Compound & Space group & System & Method & Result \\
\hline
TaWGe$_2$Si$_2$(110) surface & P4/mmm, No. 123 & 11.6 Å film & r2SCAN meta-GGA & vacuum work function 4.35 eV \\
CdAs$_2$ & I4$_1$22, No. 98 & Pt replacing As (PtAs), 1 in 16 & DFT (PBEsol) & substitution energy E$_{sub}$ 1.44 eV \\